formula & symmetry & case & method & computed smallest direct gap [eV] \\
\hline
BeGa$_2$Te$_4$ (beryllium gallium telluride) & #82 & -1% biaxial strain in the (001) plane & HLE17 & 1.618 \\